Simulation summary

PBEsol gives a (010) slab of orthorhombic Ni$_2$CoMoSi$_5$ (Imm2) (slab thickness = 7.6 Å) a density of states within about 0.2 eV of the Fermi level of 0.498 states/eV per atom. LDA predicts that the (010) surface of Cd4ZnS4Te (Imm2) (8.3 Å film) has a calculated smallest direct gap of 0.891 eV. r²SCAN gives monoclinic InRuO$_4$ (P2/c) (remark: not the ground state) a net moment of 0.50 μB/atom. r²SCAN gives Li$_\text{Cu}$ in orthorhombic In$_4$CuAg (Fmmm) (sublattice concentration 1/4) a substitution energy of -0.48 eV. LDA gives a (10-10) film of Zr6Ga2Al (about 13 Å thick (on the ordered crystal's own axes), with Zn for the outermost Ga) a work function of 3.87 eV. HISS gives a (110) slab of tetragonal CdBa$_2$ (I4/mmm) (slab thickness = 14.8 Å) a density of states within about 0.2 eV of the Fermi level of 0.988 states/eV per atom. PBEsol gives Mo$_\text{Nb}$ (site 3 of 3) in monoclinic V$_2$WNb$_3$C$_6$ (Pm) (sublattice concentration 1/6) a density of states within about 0.4 eV of the Fermi level of 0.457 states/eV per atom. HSE06 gives a (11$\bar{2}$0) slab of hexagonal AgPd (P$\bar{6}$m2) (slab thickness = 7.0 Å) a density of states within about 0.2 eV of the Fermi level of 0.366 states/eV per atom. PBEsol gives Mo$_\text{Ta}^{0}$ (site 3 of 3) in tetragonal Mo$_3$Ta$_5$ (P4/mmm) (32-atom host supercell) a density of states within about 0.4 eV of the Fermi level of 0.852 states/eV per atom. HISS predicts that a (110) slab of cubic InZnScMg (F$\bar{4}$3m) (slab thickness = 7.2 Å) has a density of states within about 0.2 eV of the Fermi level of 0.448 states/eV per atom. MACE-MPA-0 (machine-learned potential) predicts that the (001) surface of LaBiO4 (C2/c) (8.3 Å film) has a surface energy of 0.79 J/m2. PBEsol predicts that a neutral Se vacancy (site 3 of 3) in Cd3Hg2Se5 (Cm) (30-atom cell, from the pure elements) has a defect formation energy of 2.01 eV. MEAM (force field) predicts that the (10-10) surface of Ti5Co (P63/mmc) (4.7 Å film) has a surface energy of 2.58 J/m2. vdW-DF2 gives a (100) slab of orthorhombic GaAgSc (Immm) (slab thickness = 8.9 Å) a work function of 4.20 eV. r²SCAN+D3(BJ)-ATM gives a (100) slab of monoclinic TaSnO$_3$ (C2) (slab thickness = 10.3 Å) a surface energy of 0.84 J/m2. EAM (force field) predicts that a (11$\bar{2}$0) slab of rhombohedral Ni$_3$Pt$_2$Co$_2$ (R3m) (slab thickness = 3.9 Å) has a surface energy of 2.48 J/m2.